Relaxed structures from a DFT study of C on Si's site near the interface of SiO2 on 4H-SiC(11-20)

They can include metastable forms and reference structures, such as a clean host or a free molecule. Learned potentials proposed many of the starting structures, and made any amorphous part.

A periodic cell (C81H4O57Si105, charge +1, net moment 1 μB), relaxed in r2SCAN:
247
Lattice="10.6618 0 0 0 10.0772 0 0.455 0.5969 26.1351" pbc="T T T"
C 8.103 2.118 0.532
Si 2.803 0.162 0.618
C 2.827 2.084 0.591
C 6.416 9.526 0.62
Si 8.117 0.217 0.713
Si 4.573 5.195 0.728
C 4.55 7.083 0.663
C 10.048 7.226 0.744
Si 6.34 7.63 0.664
Si 1.022 2.638 0.766
Si 6.332 2.731 0.783
C 0.934 4.535 0.785
C 6.339 4.602 0.845
Si 9.922 5.358 0.788
C 1.084 9.519 0.755
Si 1.173 7.675 0.884
Si 9.022 2.733 2.137
Si 0.124 0.176 2.22
Si 5.446 0.159 2.165
Si 3.699 2.674 2.188
C 7.267 7.115 2.231
Si 3.716 7.719 2.246
Si 9.044 7.777 2.231
C 3.673 9.623 2.198
C 9.012 9.663 2.233
C 5.463 2.048 2.279
C 0.121 2.06 2.265
C 3.688 4.558 2.254
C 9.029 4.624 2.279
Si 1.913 5.168 2.288
Si 7.253 5.232 2.335
C 1.981 7.038 2.373
Si 2.799 0.172 3.745
C 2.797 2.064 3.749
C 8.134 2.091 3.727
C 6.353 9.626 3.735
Si 8.125 0.2 3.756
Si 1.013 2.68 3.794
Si 6.356 2.69 3.801
C 1.021 4.563 3.826
Si 4.584 5.207 3.789
Si 9.91 5.216 3.808
C 4.608 7.105 3.779
C 9.912 7.117 3.787
Si 1.032 7.722 3.818
Si 6.374 7.743 3.761
C 1.026 9.612 3.765
C 6.354 4.582 3.873
Si 0.129 0.166 5.304
Si 5.467 0.17 5.297
C 0.124 2.056 5.327
Si 3.688 2.68 5.3
Si 9.013 2.687 5.293
C 3.709 4.571 5.333
C 9.014 4.575 5.34
Si 1.92 5.204 5.338
C 1.915 7.097 5.349
C 7.253 7.117 5.31
Si 3.689 7.732 5.299
Si 9.023 7.741 5.31
C 3.687 9.62 5.296
C 9.009 9.626 5.302
C 5.478 2.086 5.353
Si 7.258 5.24 5.394
Si 2.789 0.163 6.835
C 2.789 2.057 6.835
C 8.122 2.057 6.846
Si 9.918 5.203 6.84
C 4.561 7.102 6.84
C 9.9 7.089 6.85
Si 6.341 7.693 6.829
C 1.011 9.604 6.849
C 6.349 9.584 6.849
Si 8.118 10.229 6.841
Si 1.011 2.671 6.861
Si 6.36 2.707 6.908
C 1.034 4.563 6.869
Si 4.549 5.227 6.876
Si 1.02 7.721 6.868
C 6.427 4.67 7.072
C 5.445 2.047 8.393
C 10.788 2.031 8.406
Si 3.667 2.672 8.374
Si 9.014 2.659 8.384
C 9.195 4.506 8.391
C 3.678 4.567 8.389
Si 1.901 5.202 8.404
C 6.858 5.328 8.392
C 7.153 6.861 8.381
C 1.909 7.096 8.4
Si 8.996 7.639 8.389
Si 3.678 7.732 8.376
C 3.674 9.612 8.377
C 8.976 9.553 8.381
Si 5.452 10.228 8.376
Si 10.775 10.208 8.391
C 6.432 4.669 9.718
C 2.782 2.052 9.902
C 8.116 2.056 9.916
Si 6.355 2.708 9.882
C 1.042 4.565 9.947
Si 4.555 5.225 9.901
Si 9.927 5.202 9.942
C 4.567 7.099 9.903
C 9.909 7.087 9.925
Si 1.024 7.723 9.934
Si 6.347 7.694 9.927
C 1.004 9.61 9.934
C 6.344 9.586 9.9
Si 2.782 10.238 9.919
Si 8.113 10.227 9.918
Si 1.008 2.674 9.953
C 5.461 2.092 11.443
Si 3.673 2.677 11.427
C 3.72 4.56 11.446
C 9.03 4.574 11.445
Si 7.273 5.24 11.398
C 7.279 7.118 11.441
Si 3.693 7.721 11.44
Si 5.446 10.255 11.443
C 10.77 2.078 11.511
Si 9 2.685 11.461
Si 1.938 5.211 11.479
C 1.923 7.102 11.461
Si 9.05 7.742 11.466
C 3.677 9.61 11.453
C 9.003 9.623 11.454
Si 10.779 10.256 11.481
C 2.741 2.039 12.907
C 6.385 4.581 12.949
C 4.646 7.043 12.9
C 8.086 2.05 12.989
Si 6.338 2.697 13.02
C 1.087 4.622 13.043
Si 4.605 5.166 12.999
Si 9.951 5.233 12.969
C 9.951 7.116 13.001
Si 1.071 7.745 13.021
Si 6.378 7.749 12.957
C 0.998 9.621 13.011
C 6.301 9.64 12.979
Si 2.764 10.237 12.995
Si 8.082 10.232 12.992
Si 1.021 2.725 13.065
Si 3.571 2.597 14.436
Si 8.975 2.733 14.443
Si 3.856 7.684 14.408
C 9.038 4.613 14.467
Si 7.293 5.307 14.459
C 2.074 7.208 14.536
C 7.26 7.166 14.492
Si 9.019 7.707 14.532
C 3.719 9.527 14.486
C 8.987 9.562 14.47
Si 10.697 10.22 14.52
C 5.36 2.046 14.553
C 10.721 2.039 14.589
C 3.729 4.5 14.579
Si 1.994 5.329 14.603
Si 5.448 10.227 14.582
H 8.496 9.938 15.376
H 2.865 2.08 15.624
O 4.761 7.26 15.735
O 6.435 4.988 15.807
O 0.956 5.05 15.82
O 9.7 6.924 15.849
O 3.06 9.476 15.812
O 6.203 9.465 15.829
O 5.457 2.686 15.875
Si 10.011 5.313 15.917
O 0.56 9.466 15.868
O 8.444 2.341 15.958
O 0.331 2.431 15.996
Si 4.988 4.282 15.989
Si 6.297 7.818 15.979
Si 1.782 8.406 15.975
Si 9.673 2.801 16.95
O 9.589 4.424 17.214
O 4.374 4.625 17.425
O 6.949 7.473 17.424
O 1.654 7.597 17.352
O 9.668 2.06 18.345
Si 7.169 8.107 18.92
Si 4.553 4.289 18.993
Si 1.726 7.792 18.957
O 8.609 8.863 18.971
O 5.858 9.036 19.135
O 3.3 8.054 19.214
O 3.966 2.836 19.288
O 0.624 8.917 19.349
O 6.12 4.31 19.361
O 3.75 10.448 19.622
O 1.399 6.472 19.843
Si 9.312 2.107 19.921
O 3.759 5.351 19.889
Si 4.413 9.024 19.855
Si 9.831 9.203 20.004
O 7.201 7.067 20.149
Si 3.299 1.748 20.248
O 7.761 2.442 20.162
O 1.702 1.964 20.254
O 9.683 0.655 20.472
O 10.171 3.204 20.733
Si 6.875 3.688 20.654
Si 2.471 5.703 20.797
Si 0.995 2.969 21.305
O 7.744 4.854 21.34
O 1.769 4.383 21.39
O 9.722 8.393 21.39
O 4.603 8.64 21.413
Si 7.178 6.339 21.596
O 3.708 1.794 21.809
O 5.804 3.242 21.757
O 3.018 6.607 22.031
O 5.658 6.346 22.168
Si 4.414 7.36 22.384
Si 4.996 2.207 22.671
O 8.108 6.994 22.746
O 1.01 2.302 22.793
Si 8.986 8.345 22.82
O 5.893 0.918 22.991
O 7.992 9.575 23.141
Si 7.186 0.658 23.922
O 8.07 2.024 23.94
O 4.418 7.888 23.912
O 4.542 2.9 24.049
O 10.132 8.272 23.971
O 10.038 3.775 24.061
Si 0.857 3.134 24.166
O 2.224 4.024 24.352
O 7.581 4.56 24.459
Si 8.64 3.302 24.75
Si 3.642 3.67 25.124
Si 3.964 8.35 25.375
Si 10.303 8.979 25.403
O 6.472 10.469 25.388
O 4.323 5.096 25.546
Si 7.768 5.795 25.522
O 7.449 7.417 25.478
O 0.973 9.951 25.529
O 3.873 9.989 25.485
O 9.153 10.115 25.534
O 0.761 2.451 25.641
O 9.377 5.65 25.693
O 2.477 7.741 25.708
H 6.009 2.884 25.762
H 1.912 5.53 26.048

A periodic cell (C81H4O57Si105, charge -2), relaxed in r2SCAN:
247
Lattice="10.6618 0 0 0 10.0772 0 0.455 0.5969 26.1351" pbc="T T T"
C 8.101 2.121 0.532
Si 2.804 0.16 0.636
C 2.822 2.086 0.595
C 6.416 9.525 0.628
Si 8.117 0.216 0.729
C 4.551 7.084 0.67
C 10.047 7.227 0.747
Si 6.344 7.628 0.686
Si 1.017 2.641 0.792
Si 6.327 2.731 0.797
C 0.933 4.537 0.797
Si 4.572 5.194 0.752
Si 9.918 5.356 0.815
C 1.084 9.52 0.763
C 6.338 4.603 0.852
Si 1.173 7.674 0.903
Si 0.124 0.176 2.241
Si 5.446 0.158 2.184
Si 3.697 2.676 2.211
Si 9.016 2.736 2.164
C 7.268 7.112 2.235
C 3.672 9.623 2.201
C 9.013 9.663 2.233
C 5.46 2.046 2.273
C 0.117 2.06 2.273
C 3.686 4.559 2.263
C 9.027 4.626 2.29
Si 1.912 5.168 2.318
Si 3.719 7.719 2.273
Si 9.044 7.775 2.255
Si 7.247 5.229 2.364
C 1.981 7.039 2.379
C 8.127 2.092 3.725
C 6.353 9.621 3.729
Si 2.798 0.174 3.767
Si 8.122 0.199 3.776
C 2.792 2.067 3.751
Si 1.013 2.686 3.818
Si 6.344 2.691 3.824
C 1.021 4.567 3.839
Si 4.58 5.206 3.826
Si 9.909 5.218 3.84
C 4.61 7.105 3.786
C 9.916 7.118 3.789
Si 1.034 7.722 3.843
Si 6.381 7.737 3.797
C 1.025 9.613 3.769
C 6.349 4.581 3.874
Si 0.124 0.171 5.323
Si 5.458 0.19 5.3
C 0.122 2.062 5.329
C 5.46 2.069 5.331
Si 3.696 2.692 5.319
Si 9.009 2.693 5.311
C 9.011 4.581 5.343
C 7.253 7.113 5.321
Si 3.702 7.727 5.335
Si 9.015 7.735 5.335
C 3.683 9.617 5.295
C 9.011 9.621 5.297
C 3.705 4.581 5.359
Si 1.91 5.206 5.381
Si 7.243 5.22 5.441
C 1.92 7.102 5.357
Si 2.79 0.172 6.844
Si 8.118 0.165 6.847
C 8.131 2.036 6.815
C 2.78 2.068 6.835
C 4.589 7.109 6.85
C 6.335 9.636 6.812
Si 0.997 2.693 6.883
Si 6.382 2.698 6.928
C 0.977 4.581 6.895
Si 4.646 5.216 6.91
Si 9.829 5.218 6.911
C 9.904 7.113 6.856
Si 1.01 7.728 6.879
Si 6.382 7.736 6.895
C 1.015 9.618 6.851
C 6.437 4.561 7.022
Si 10.78 0.192 8.391
C 5.426 2.032 8.393
C 10.768 2.073 8.405
Si 3.678 2.683 8.375
Si 8.931 2.698 8.385
C 7.238 4.404 8.394
C 3.681 4.574 8.388
C 8.836 4.558 8.39
Si 1.903 5.21 8.404
C 1.913 7.104 8.398
C 7.249 7.261 8.372
Si 3.693 7.724 8.375
Si 8.964 7.736 8.384
C 3.673 9.609 8.375
C 9.031 9.639 8.378
Si 5.455 10.237 8.376
C 6.442 4.551 9.771
C 8.125 2.03 9.944
C 2.773 2.062 9.901
Si 0.994 2.695 9.932
Si 6.374 2.689 9.871
C 0.985 4.581 9.919
Si 4.651 5.209 9.867
Si 9.837 5.216 9.873
C 4.595 7.102 9.888
C 9.911 7.11 9.911
Si 1.013 7.729 9.92
Si 6.389 7.73 9.854
C 1.008 9.623 9.929
C 6.329 9.634 9.933
Si 2.784 10.245 9.91
Si 8.115 10.236 9.91
Si 3.678 2.684 11.412
Si 8.994 2.687 11.445
C 3.715 4.566 11.418
C 9.027 4.576 11.44
Si 1.928 5.211 11.436
Si 7.258 5.214 11.354
C 1.928 7.105 11.449
C 7.28 7.109 11.423
Si 3.708 7.712 11.402
Si 9.042 7.733 11.437
Si 5.439 10.268 11.443
C 5.44 2.071 11.472
C 10.767 2.081 11.51
C 3.674 9.603 11.451
C 9.006 9.615 11.454
Si 10.774 10.259 11.463
C 2.734 2.038 12.903
Si 9.948 5.231 12.935
C 4.648 7.038 12.887
Si 6.386 7.739 12.918
C 8.078 2.047 12.991
Si 1.018 2.726 13.043
Si 6.324 2.693 13.004
C 1.086 4.623 13.028
C 6.378 4.576 12.952
Si 4.601 5.162 12.959
C 9.955 7.112 12.993
Si 1.071 7.743 12.991
C 0.998 9.62 13.007
C 6.303 9.629 12.982
Si 2.765 10.234 12.974
Si 8.08 10.227 12.971
Si 3.566 2.594 14.418
Si 8.966 2.731 14.425
Si 7.284 5.301 14.435
Si 3.86 7.68 14.378
C 9.036 4.611 14.456
C 2.075 7.208 14.523
C 7.261 7.161 14.481
Si 9.02 7.703 14.504
C 3.723 9.522 14.473
C 8.986 9.559 14.461
Si 10.695 10.217 14.5
C 5.354 2.043 14.553
C 10.714 2.038 14.578
C 3.725 4.5 14.568
Si 1.991 5.325 14.57
Si 5.452 10.223 14.561
H 8.493 9.932 15.366
H 2.871 2.092 15.62
O 4.757 7.261 15.728
O 6.436 4.997 15.808
O 0.957 5.058 15.807
O 9.695 6.928 15.846
O 3.06 9.478 15.806
O 6.196 9.466 15.833
O 5.457 2.69 15.883
Si 10.01 5.318 15.884
Si 6.296 7.817 15.943
Si 1.783 8.409 15.938
O 0.559 9.47 15.864
O 8.444 2.349 15.961
O 0.335 2.427 15.997
Si 4.988 4.285 15.955
Si 9.679 2.818 16.925
O 9.603 4.438 17.206
O 1.66 7.616 17.342
O 4.382 4.628 17.413
O 6.932 7.485 17.419
O 9.668 2.09 18.341
Si 1.727 7.803 18.933
Si 7.162 8.116 18.899
Si 4.562 4.298 18.968
O 8.604 8.874 18.976
O 3.299 8.062 19.226
O 5.861 9.056 19.151
O 3.981 2.845 19.296
O 6.124 4.32 19.364
O 0.626 8.924 19.353
O 3.742 10.457 19.623
O 1.404 6.481 19.827
Si 9.319 2.128 19.909
O 3.766 5.354 19.878
Si 4.412 9.036 19.858
Si 9.831 9.217 20
O 7.196 7.077 20.136
O 7.769 2.459 20.176
Si 3.308 1.761 20.253
O 1.712 1.981 20.264
O 9.689 0.673 20.458
O 10.178 3.217 20.735
Si 6.875 3.703 20.66
Si 2.48 5.717 20.779
Si 1 2.986 21.314
O 7.741 4.875 21.338
O 1.773 4.402 21.378
O 9.729 8.418 21.393
O 4.596 8.661 21.42
Si 7.176 6.362 21.587
O 3.724 1.797 21.81
O 5.803 3.26 21.761
O 3.021 6.623 22.014
O 5.656 6.37 22.159
Si 4.41 7.381 22.394
Si 5.003 2.223 22.687
O 8.108 7.021 22.726
O 1.018 2.323 22.797
Si 8.989 8.37 22.826
O 5.907 0.94 22.995
O 7.992 9.599 23.125
Si 7.198 0.677 23.941
O 8.077 2.044 23.935
O 4.404 7.898 23.916
O 4.531 2.918 24.048
O 10.13 8.291 23.973
O 10.039 3.78 24.056
Si 0.86 3.151 24.183
O 2.23 4.036 24.346
O 7.593 4.575 24.458
Si 8.644 3.314 24.777
Si 3.639 3.676 25.151
Si 3.964 8.353 25.401
Si 10.298 8.983 25.425
O 6.477 10.472 25.387
Si 7.768 5.796 25.548
O 7.449 7.419 25.479
O 0.961 9.963 25.533
O 3.871 9.994 25.487
O 9.14 10.119 25.527
O 0.763 2.463 25.644
O 4.324 5.103 25.551
O 9.38 5.648 25.703
O 2.471 7.75 25.709
H 6.019 2.903 25.756
H 1.914 5.536 26.065

A periodic cell (C81H4O57Si105, charge +1, net moment 1 μB), relaxed in r2SCAN:
247
Lattice="10.6618 0 0 0 10.0772 0 0.455 0.5969 26.1351" pbc="T T T"
C 8.1 2.12 0.531
Si 2.802 0.164 0.622
C 2.823 2.086 0.592
C 6.414 9.526 0.621
Si 8.116 0.218 0.716
Si 4.569 5.196 0.732
C 4.547 7.084 0.667
C 10.045 7.228 0.746
Si 6.338 7.629 0.669
Si 1.018 2.641 0.772
Si 6.328 2.731 0.782
C 0.931 4.537 0.79
C 6.335 4.602 0.842
Si 9.918 5.359 0.792
C 1.082 9.52 0.758
Si 1.17 7.675 0.89
Si 9.018 2.735 2.14
Si 0.122 0.178 2.227
Si 5.444 0.158 2.169
Si 3.695 2.676 2.192
C 7.265 7.115 2.233
Si 9.042 7.777 2.237
C 3.67 9.624 2.201
C 9.01 9.664 2.234
C 5.458 2.046 2.275
C 0.117 2.062 2.268
C 3.684 4.56 2.257
C 9.025 4.626 2.281
Si 1.91 5.17 2.296
Si 7.246 5.231 2.335
Si 3.715 7.72 2.254
C 1.979 7.04 2.377
C 8.128 2.093 3.726
C 6.351 9.624 3.737
Si 2.799 0.175 3.752
Si 8.122 0.201 3.76
C 2.793 2.067 3.751
Si 1.011 2.686 3.798
Si 6.348 2.689 3.8
C 1.021 4.568 3.833
Si 4.574 5.207 3.8
Si 9.911 5.219 3.813
C 4.606 7.106 3.784
C 9.912 7.12 3.789
Si 1.033 7.725 3.826
Si 6.374 7.739 3.772
C 1.025 9.615 3.769
C 6.344 4.579 3.863
Si 0.126 0.174 5.307
Si 5.466 0.168 5.303
C 0.119 2.063 5.328
C 5.467 2.08 5.348
Si 3.683 2.691 5.303
Si 9.009 2.694 5.292
C 9.014 4.579 5.334
C 7.254 7.108 5.313
Si 3.696 7.73 5.313
Si 9.019 7.742 5.315
C 3.685 9.621 5.301
C 9.008 9.629 5.302
C 3.702 4.58 5.352
Si 1.907 5.211 5.359
Si 7.253 5.221 5.387
C 1.918 7.105 5.355
Si 2.786 0.174 6.837
Si 8.117 0.163 6.842
C 2.777 2.068 6.838
C 8.116 2.058 6.84
C 4.577 7.104 6.849
C 6.354 9.584 6.85
Si 0.996 2.693 6.863
Si 6.363 2.72 6.887
C 0.981 4.579 6.892
Si 4.608 5.219 6.892
Si 9.853 5.221 6.87
C 9.908 7.109 6.85
Si 1.019 7.733 6.869
Si 6.363 7.677 6.857
C 1.008 9.623 6.855
C 6.446 4.645 7.037
C 5.447 2.055 8.392
C 10.746 2.085 8.405
Si 3.669 2.688 8.367
Si 8.963 2.723 8.377
C 3.673 4.575 8.389
C 8.816 4.644 8.39
Si 1.897 5.214 8.398
C 7.241 5.201 8.386
C 7.246 6.902 8.38
C 1.912 7.108 8.4
Si 3.687 7.732 8.372
Si 9.001 7.678 8.384
C 3.676 9.618 8.377
C 8.988 9.585 8.38
Si 5.456 10.235 8.372
Si 10.761 10.249 8.386
C 6.449 4.642 9.758
C 2.767 2.064 9.895
C 8.11 2.056 9.922
Si 0.991 2.698 9.937
Si 6.359 2.721 9.884
C 0.989 4.582 9.924
Si 4.612 5.217 9.874
Si 9.86 5.221 9.901
C 4.584 7.101 9.895
C 9.917 7.107 9.923
Si 1.024 7.735 9.925
Si 6.371 7.675 9.891
C 1.001 9.629 9.928
C 6.351 9.583 9.899
Si 2.779 10.248 9.908
Si 8.115 10.236 9.91
C 5.446 2.081 11.444
Si 3.664 2.69 11.405
C 3.712 4.569 11.426
Si 1.924 5.219 11.448
Si 7.272 5.219 11.393
C 7.284 7.105 11.438
Si 3.702 7.718 11.419
C 3.678 9.611 11.448
Si 5.447 10.245 11.429
C 10.765 2.084 11.514
Si 8.994 2.694 11.45
C 9.031 4.577 11.452
C 1.928 7.112 11.454
Si 9.051 7.741 11.455
C 9.005 9.626 11.453
Si 10.778 10.263 11.471
C 2.74 2.042 12.9
C 4.648 7.046 12.896
Si 6.388 7.737 12.943
C 8.072 2.046 13
Si 6.329 2.7 12.981
C 1.091 4.63 13.034
C 6.374 4.572 12.965
Si 4.598 5.169 12.974
Si 9.954 5.238 12.959
C 9.956 7.12 13
Si 1.075 7.751 13.006
C 1.001 9.628 13.007
C 6.307 9.632 12.975
Si 2.768 10.24 12.979
Si 8.088 10.227 12.986
Si 1.012 2.736 13.053
Si 3.543 2.619 14.419
Si 8.972 2.739 14.443
Si 3.869 7.678 14.404
C 9.041 4.615 14.465
Si 7.296 5.3 14.458
C 2.083 7.223 14.531
C 7.262 7.158 14.494
Si 9.024 7.705 14.526
C 3.718 9.54 14.49
C 8.989 9.562 14.469
Si 10.701 10.223 14.513
C 5.355 2.03 14.589
C 10.722 2.043 14.583
C 3.73 4.505 14.575
Si 1.99 5.339 14.587
Si 5.481 10.202 14.575
H 8.504 9.94 15.377
H 2.877 2.093 15.626
O 4.764 7.255 15.738
O 5.495 2.682 15.841
O 6.441 4.972 15.816
O 0.962 5.064 15.813
O 9.704 6.929 15.849
O 3.067 9.495 15.798
O 6.211 9.452 15.836
Si 10.014 5.318 15.914
O 0.568 9.48 15.866
O 8.449 2.345 15.961
O 0.335 2.439 15.986
Si 4.979 4.304 15.979
Si 6.308 7.803 15.983
Si 1.785 8.417 15.972
Si 9.681 2.807 16.95
O 9.6 4.429 17.212
O 1.668 7.61 17.349
O 4.364 4.591 17.42
O 6.949 7.458 17.43
O 9.681 2.064 18.343
Si 7.168 8.102 18.927
Si 4.551 4.275 18.997
Si 1.729 7.793 18.959
O 8.609 8.854 18.97
O 5.857 9.035 19.129
O 3.304 8.046 19.219
O 3.972 2.819 19.288
O 0.624 8.914 19.348
O 6.119 4.308 19.353
O 3.744 10.438 19.627
O 1.398 6.467 19.834
Si 9.315 2.107 19.92
O 3.753 5.34 19.88
Si 4.417 9.018 19.861
Si 9.83 9.198 20.006
O 7.763 2.445 20.148
O 7.193 7.066 20.156
Si 3.298 1.739 20.257
O 1.703 1.964 20.258
O 9.68 0.652 20.465
O 10.171 3.202 20.735
Si 6.875 3.687 20.651
Si 2.469 5.7 20.793
Si 0.994 2.967 21.311
O 7.742 4.853 21.336
O 1.766 4.384 21.387
O 9.721 8.391 21.392
O 4.614 8.634 21.415
Si 7.176 6.336 21.604
O 5.8 3.238 21.745
O 3.709 1.789 21.815
O 3.019 6.609 22.021
O 5.656 6.339 22.175
Si 4.414 7.357 22.391
Si 4.997 2.209 22.676
O 8.109 6.993 22.747
O 1.01 2.302 22.796
Si 8.985 8.347 22.825
O 5.896 0.922 22.992
O 7.99 9.576 23.137
Si 7.189 0.66 23.927
O 8.072 2.027 23.938
O 4.41 7.888 23.914
O 4.542 2.911 24.046
O 10.132 8.277 23.972
O 10.036 3.776 24.057
Si 0.855 3.136 24.171
O 2.223 4.024 24.35
O 7.582 4.562 24.455
Si 8.639 3.305 24.752
Si 3.639 3.673 25.128
Si 3.961 8.351 25.382
Si 10.3 8.98 25.409
O 6.473 10.471 25.389
O 4.318 5.1 25.547
Si 7.765 5.795 25.523
O 7.446 7.418 25.478
O 0.967 9.957 25.534
O 3.87 9.991 25.486
O 9.149 10.117 25.533
O 0.757 2.455 25.644
O 9.374 5.65 25.694
O 2.472 7.744 25.711
H 6.008 2.885 25.759
H 1.911 5.534 26.054

A periodic cell (C81H4O57Si105, charge -1, net moment 1 μB), relaxed in r2SCAN:
247
Lattice="10.6618 0 0 0 10.0772 0 0.455 0.5969 26.1351" pbc="T T T"
C 8.1 2.116 0.532
Si 2.802 0.157 0.634
C 2.823 2.082 0.597
C 6.414 9.525 0.621
Si 8.117 0.212 0.723
Si 4.571 5.191 0.744
C 4.547 7.078 0.667
C 10.046 7.225 0.745
Si 6.336 7.629 0.679
Si 1.021 2.639 0.786
Si 6.326 2.725 0.794
C 0.932 4.534 0.791
C 6.336 4.596 0.847
Si 9.919 5.355 0.802
C 1.082 9.517 0.756
Si 1.172 7.672 0.897
Si 5.443 0.144 2.174
Si 0.128 0.174 2.23
Si 3.694 2.672 2.204
Si 9.02 2.732 2.151
C 7.267 7.11 2.231
Si 9.042 7.774 2.244
C 3.671 9.619 2.201
C 9.011 9.662 2.234
C 5.458 2.039 2.279
C 0.118 2.058 2.271
C 3.685 4.555 2.26
C 9.028 4.622 2.283
Si 1.911 5.166 2.306
Si 7.248 5.228 2.345
Si 3.722 7.719 2.263
C 1.98 7.037 2.378
C 8.129 2.09 3.726
C 6.351 9.622 3.736
Si 2.797 0.171 3.754
Si 8.119 0.198 3.771
C 2.794 2.063 3.756
Si 1.012 2.682 3.808
Si 6.349 2.686 3.809
C 1.021 4.563 3.834
Si 4.577 5.206 3.81
Si 9.913 5.216 3.821
C 4.607 7.102 3.785
C 9.911 7.115 3.787
Si 1.03 7.724 3.837
Si 6.372 7.739 3.772
C 1.024 9.612 3.766
C 6.347 4.575 3.864
Si 0.127 0.16 5.312
Si 5.472 0.166 5.309
C 0.12 2.056 5.33
C 5.469 2.078 5.349
Si 3.684 2.687 5.313
Si 9.009 2.69 5.3
C 9.014 4.575 5.334
C 7.253 7.106 5.312
Si 3.696 7.728 5.317
Si 9.023 7.741 5.32
C 3.686 9.62 5.301
C 9.008 9.627 5.301
C 3.705 4.575 5.352
Si 1.908 5.207 5.364
Si 7.253 5.218 5.396
C 1.92 7.1 5.354
Si 2.785 0.173 6.845
Si 8.116 0.161 6.841
C 2.778 2.065 6.84
C 8.117 2.056 6.842
C 4.575 7.101 6.845
C 6.355 9.581 6.847
Si 0.999 2.689 6.871
Si 6.362 2.716 6.894
C 0.982 4.577 6.888
Si 4.609 5.216 6.897
Si 9.855 5.218 6.876
C 9.905 7.104 6.851
Si 1.015 7.733 6.866
Si 6.359 7.678 6.863
C 1.009 9.619 6.854
C 6.445 4.643 7.037
C 5.449 2.052 8.394
C 10.75 2.081 8.406
Si 3.669 2.685 8.375
Si 8.966 2.719 8.384
C 3.673 4.572 8.389
C 8.821 4.64 8.39
Si 1.897 5.209 8.401
C 7.238 5.198 8.392
C 7.245 6.899 8.38
C 1.911 7.105 8.395
Si 3.689 7.733 8.373
Si 8.999 7.676 8.385
C 3.677 9.616 8.377
C 8.989 9.583 8.379
Si 5.457 10.226 8.375
Si 10.767 10.247 8.389
C 6.45 4.642 9.756
C 2.771 2.061 9.9
C 8.112 2.056 9.921
Si 0.996 2.693 9.941
Si 6.358 2.718 9.895
C 0.991 4.579 9.925
Si 4.615 5.214 9.875
Si 9.861 5.217 9.9
C 4.582 7.098 9.892
C 9.917 7.104 9.92
Si 1.023 7.734 9.924
Si 6.368 7.678 9.885
C 1.001 9.625 9.926
C 6.35 9.585 9.9
Si 2.779 10.246 9.905
Si 8.115 10.235 9.911
C 5.452 2.086 11.45
Si 3.669 2.685 11.415
C 3.715 4.567 11.425
C 9.032 4.576 11.449
Si 1.927 5.215 11.449
Si 7.27 5.218 11.395
C 7.282 7.107 11.432
Si 3.701 7.718 11.415
C 3.678 9.61 11.448
Si 5.448 10.253 11.433
C 10.766 2.08 11.511
Si 8.997 2.689 11.454
C 1.927 7.108 11.451
Si 9.048 7.743 11.45
C 9.003 9.625 11.453
Si 10.777 10.258 11.468
C 2.737 2.04 12.903
C 4.649 7.042 12.889
Si 6.385 7.745 12.935
C 8.08 2.049 12.99
Si 6.329 2.694 13.014
C 1.089 4.625 13.033
C 6.379 4.576 12.962
Si 4.598 5.166 12.974
Si 9.954 5.233 12.951
C 9.953 7.116 12.995
Si 1.072 7.748 12.998
C 1 9.624 13.005
C 6.305 9.635 12.976
Si 2.769 10.237 12.982
Si 8.083 10.228 12.979
Si 1.019 2.728 13.052
Si 3.566 2.598 14.424
Si 8.971 2.735 14.432
Si 3.859 7.684 14.387
C 5.354 2.043 14.549
C 9.037 4.615 14.462
Si 7.288 5.306 14.452
C 2.076 7.21 14.525
C 7.262 7.165 14.487
Si 9.02 7.707 14.514
C 3.722 9.527 14.476
C 8.99 9.563 14.466
Si 10.7 10.22 14.505
C 10.718 2.04 14.583
C 3.728 4.503 14.572
Si 1.994 5.33 14.58
Si 5.449 10.226 14.564
H 8.5 9.938 15.371
H 2.867 2.092 15.621
O 4.76 7.262 15.728
O 6.436 4.999 15.816
O 0.959 5.057 15.81
O 9.699 6.929 15.846
O 3.066 9.476 15.811
O 6.2 9.469 15.827
O 5.462 2.693 15.873
Si 10.013 5.319 15.897
O 0.564 9.471 15.864
O 0.333 2.43 15.998
O 8.444 2.35 15.959
Si 4.988 4.287 15.969
Si 6.296 7.821 15.957
Si 1.786 8.409 15.951
Si 9.676 2.815 16.936
O 9.6 4.436 17.21
O 1.659 7.609 17.344
O 4.375 4.622 17.418
O 6.935 7.486 17.422
O 9.665 2.082 18.344
Si 1.727 7.796 18.941
Si 7.161 8.117 18.909
Si 4.558 4.286 18.978
O 8.605 8.871 18.974
O 5.857 9.054 19.148
O 3.303 8.047 19.222
O 3.988 2.826 19.288
O 6.122 4.317 19.362
O 0.626 8.919 19.351
O 3.724 10.443 19.621
O 1.399 6.473 19.829
Si 9.313 2.119 19.916
O 3.755 5.335 19.885
Si 4.408 9.028 19.859
Si 9.831 9.209 20.002
O 7.194 7.076 20.14
O 7.763 2.451 20.172
Si 3.303 1.752 20.25
O 1.709 1.987 20.258
O 9.688 0.664 20.461
O 10.172 3.21 20.738
Si 6.872 3.698 20.658
Si 2.471 5.709 20.787
Si 0.994 2.981 21.316
O 7.74 4.868 21.336
O 1.759 4.401 21.392
O 9.727 8.405 21.39
O 4.595 8.654 21.419
Si 7.173 6.354 21.59
O 3.721 1.789 21.807
O 5.798 3.257 21.758
O 3.017 6.619 22.016
O 5.653 6.361 22.159
Si 4.408 7.373 22.392
Si 5.001 2.215 22.681
O 8.105 7.011 22.731
O 1.014 2.311 22.797
Si 8.988 8.359 22.823
O 5.909 0.934 22.986
O 7.996 9.591 23.124
Si 7.199 0.671 23.931
O 8.08 2.037 23.933
O 4.406 7.892 23.915
O 4.534 2.906 24.048
O 10.13 8.28 23.971
O 10.04 3.777 24.059
Si 0.86 3.14 24.18
O 2.229 4.025 24.348
O 7.588 4.567 24.455
Si 8.643 3.309 24.768
Si 3.64 3.669 25.144
Si 3.962 8.348 25.394
Si 10.3 8.979 25.416
O 6.479 10.474 25.381
O 4.323 5.096 25.549
Si 7.764 5.793 25.537
O 7.444 7.414 25.479
O 0.966 9.953 25.524
O 3.872 9.988 25.488
O 9.144 10.115 25.529
O 0.763 2.456 25.646
O 9.376 5.646 25.698
O 2.471 7.741 25.709
H 6.011 2.89 25.761
H 1.914 5.53 26.058
